Simulation summary

[DFT-r2SCAN] hexagonal NaGeSb (space group P63mc), (10-10)-oriented surface, 3.5 Å thick film (remark: doubtful: it includes the strain energy of another functional's geometry): surface energy = 0.43 J/m²
[SevenNet-l3i5 (machine-learned potential)] trigonal Rb2RhF6 (space group P-3m1), (11-20)-oriented surface, 11.8 Å thick film: surface energy = 0.27 J/m²
[DFT-HSE06] hexagonal NbMnAs (space group P-62m), (10-10)-oriented surface, 22.3 Å thick film (remark: not the ground state; doubtful: it includes the strain energy of another functional's geometry): surface energy = 1.40 J/m²
[WC] tetragonal CaCu2As2 (space group P4/nmm), (100)-oriented surface, 4.1 Å thick film (remark: doubtful: it includes the strain energy of another functional's geometry): surface energy = 0.91 J/m²
[DFT-r2SCAN] orthorhombic MnRhP (space group Pnma), (010)-oriented surface, 7.2 Å thick film: surface energy = 1.71 J/m²
[MACE-MPA-0 (machine-learned potential)] rhombohedral Ba2PtPdGa6 (space group R-3m), (11-20)-oriented surface, 13.1 Å thick film (remark: doubtful: the cells may differ in a second way, such as a distortion that only some of them made, so their differences needn't come from the stated change): surface energy = 0.61 J/m²
[DFT-r2SCAN] WRh3 (space group Pmmn), (100) surface, 6.5 Å film: surface energy = 2.68 J/m²
[DFT-PBEsol] AcTlSe2 (space group R-3m), (11-20) surface, 11.3 Å film: surface energy = 0.62 J/m²
[DFT-r2SCAN] Y2GaTe (space group Cmcm), (001) surface, 4.1 Å film: surface energy = 0.99 J/m²
[DFT-HSE06] triclinic La6CN2 (space group P-1), (110)-oriented surface, 9.2 Å thick film (remark: doubtful: it includes the strain energy of another functional's geometry): surface energy = 0.74 J/m²
[rSCAN] monoclinic Cs2TlSb (space group P21/m), (010)-oriented surface, 7.1 Å thick film (remark: doubtful: it includes the strain energy of another functional's geometry): surface energy = 0.22 J/m²
[MACE-MPA-0 (machine-learned potential)] tetragonal MnCoGa (space group I4mm), (100)-oriented surface, 5.9 Å thick film: surface energy = 1.92 J/m²
[DFT-r2SCAN] hexagonal ZrRuAl (space group P-62m), (10-10)-oriented surface, 21.0 Å thick film: surface energy = 1.87 J/m²
[DFT-r2SCAN] Nb5Mo4 (space group I4/mmm), (110) surface, 6.8 Å film: surface energy = 2.68 J/m²
[DFT (LDA)] orthorhombic NiHfAs2 (space group Pnma), (001)-oriented surface, 13.0 Å thick film (remark: doubtful: it includes the strain energy of another functional's geometry): surface energy = 1.60 J/m²
[DFT (LDA)] MgIrZn2 (space group I4/mmm), (100) surface, 3.8 Å film (remark: doubtful: it includes the strain energy of another functional's geometry): surface energy = 1.69 J/m²
[DFT-PBEsol] orthorhombic Zn3S2Se (space group Cmc21), (110)-oriented surface, 3.8 Å thick film: surface energy = 0.37 J/m²
[PET-OMat-S (machine-learned potential)] orthorhombic PrGeSi (space group Imma), (110)-oriented surface, 4.3 Å thick film: surface energy = 0.77 J/m²
[PET-MAD-S 1.6 (machine-learned potential)] Pb2SeTe (space group I41/amd), (001) surface, 9.4 Å film: surface energy = 0.28 J/m²
[DFT-HSE06] In2Ga2BAs5 (space group Cm), (010) surface, 7.9 Å film: surface energy = 0.47 J/m²
[DFT-HSE06] cubic Fe3Ge (space group Fm-3m), (110)-oriented surface, 6.0 Å thick film (remark: doubtful: it includes the strain energy of another functional's geometry): surface energy = 1.27 J/m²
[DFT-PBEsol] tetragonal NbFeNiGa (space group I-4m2), (100)-oriented surface, 5.8 Å thick film: surface energy = 2.50 J/m²
[optPBE-vdW] tetragonal CaTaIr (space group P4/nmm), (101)-oriented surface, 15.0 Å thick film (remark: doubtful: it includes the strain energy of another functional's geometry): surface energy = 1.60 J/m²
[optB88-vdW] orthorhombic CaCu2GaGe (space group Imm2), (010)-oriented surface, 12.2 Å thick film (remark: doubtful: it includes the strain energy of another functional's geometry): surface energy = 1.20 J/m²